With mBEEF, we obtain for tantalum phosphide (P-6m2) a formation energy per atom of -0.9 eV atom⁻¹.

Calculations on CdTa<sub>2</sub>Mo (P4/mmm) with PET-MAD-S 1.6 (machine-learned potential) yield a formation energy per atom of 0.1 eV atom⁻¹.

With GGA-PBEsol, we obtain for GdMnRuSn2 (I-4m2) a formation energy per atom of -0.3 eV atom⁻¹.

Calculations on PbZnTe<sub>2</sub> (I-42d) with DFT-LDA (remark: doubtful: it includes the strain energy of another functional's geometry) yield a formation energy per atom of -0.2 eV atom⁻¹.

With rVV10, we obtain for SiTe2 (Pa-3) a formation energy per atom of 0.2 eV atom⁻¹.

With HSE06 hybrid DFT, we obtain for CrHfCN (P2<sub>1</sub>/c) (remark: doubtful: it includes the strain energy of another functional's geometry) a formation energy per atom of -0.8 eV atom⁻¹.

With PET-OMat-S (machine-learned potential), we obtain for Cd<sub>2</sub>HgZnSe<sub>4</sub> (Imm2) a formation energy per atom of -0.5 eV atom⁻¹.

Calculations on Bi<sub>2</sub>Sb<sub>2</sub>Se<sub>3</sub>Te<sub>3</sub> (P2/m) with r2SCAN+D4 (remark: doubtful: it includes the strain energy of another functional's geometry) yield a formation energy per atom of -0.3 eV atom⁻¹.